Computed values

compound	symmetry	method	remark	mixing energy relative to GaP and GaSb in the P63mc structure [meV atom⁻¹]
ordered GaSb$_{0.25}$P$_{0.75}$	P6$_3$mc	r2SCAN+D3(BJ)	doubtful: it includes the strain energy of another functional's geometry	43.76